Simulation summary

Y2Mo2C3 (space group C2/m); PET-MAD-S 1.6 (machine-learned potential); arithmetic mean of the Voigt and Reuss shear moduli 68.06 GPa; modulus of elasticity (Hill average) 170.9 GPa; Poisson's ratio ν<sub>H</sub> in the Hill approximation 0.256; longitudinal sound velocity v<sub>l</sub> (polycrystalline) 5.696 km/s; polycrystalline shear wave velocity 3.263 km/s; elastic-constant Debye temperature T<sub>D</sub> 437.0 K
C<sub>24</sub>H<sub>15</sub>BiF<sub>6</sub>O<sub>8</sub>S<sub>8</sub> (space group P-1); SevenNet-l3i5+D3(BJ) (machine-learned potential); arithmetic mean of the Voigt and Reuss shear moduli 4.33 GPa; modulus of elasticity (Hill average) 11.72 GPa; Poisson's ratio ν<sub>H</sub> in the Hill approximation 0.353
MgCd2SSe2 (space group Imm2); DFT (r2SCAN); arithmetic mean of the Voigt and Reuss shear moduli 16.62 GPa; modulus of elasticity (Hill average) 45.20 GPa; Poisson's ratio ν<sub>H</sub> in the Hill approximation 0.360; longitudinal sound velocity v<sub>l</sub> (polycrystalline) 4.083 km/s; polycrystalline shear wave velocity 1.911 km/s
PtAg3Cu4 (space group Pmm2); PET-OMat-S (machine-learned potential); arithmetic mean of the Voigt and Reuss shear moduli 37.28 GPa; modulus of elasticity (Hill average) 101.9 GPa; Poisson's ratio ν<sub>H</sub> in the Hill approximation 0.366; longitudinal sound velocity v<sub>l</sub> (polycrystalline) 4.002 km/s; polycrystalline shear wave velocity 1.839 km/s; elastic-constant Debye temperature T<sub>D</sub> 252.7 K
Ca<sub>5</sub>Ag<sub>4</sub>Al (space group P4/mmm); PET-OMAD-S (machine-learned potential); arithmetic mean of the Voigt and Reuss shear moduli 20.02 GPa; modulus of elasticity (Hill average) 51.50 GPa; stiffness matrix element C11 57.41 GPa; stiffness matrix element C12 30.03 GPa; stiffness matrix element C13 32.74 GPa; stiffness matrix element C33 56.12 GPa
Ba<sub>4</sub>SbBr<sub>5</sub> (space group C2/m); DFT-PBEsol; arithmetic mean of the Voigt and Reuss shear moduli 7.87 GPa; modulus of elasticity (Hill average) 21.10 GPa; Poisson's ratio ν<sub>H</sub> in the Hill approximation 0.341; longitudinal sound velocity v<sub>l</sub> (polycrystalline) 2.669 km/s; polycrystalline shear wave velocity 1.312 km/s
MoMnOsZn (space group F-43m); MACE-MPA-0 (machine-learned potential); arithmetic mean of the Voigt and Reuss shear moduli 68.68 GPa; modulus of elasticity (Hill average) 185.9 GPa; stiffness matrix element C11 255.4 GPa; stiffness matrix element C12 189.2 GPa; stiffness matrix element C44 111.4 GPa; Poisson's ratio ν<sub>H</sub> in the Hill approximation 0.353
AgGaClBr<sub>3</sub> (space group P1); PET-OMAD-S (machine-learned potential); arithmetic mean of the Voigt and Reuss shear moduli 3.29 GPa; modulus of elasticity (Hill average) 8.33 GPa; Poisson's ratio ν<sub>H</sub> in the Hill approximation 0.267; longitudinal sound velocity v<sub>l</sub> (polycrystalline) 1.613 km/s; polycrystalline shear wave velocity 0.909 km/s; elastic-constant Debye temperature T<sub>D</sub> 95.33 K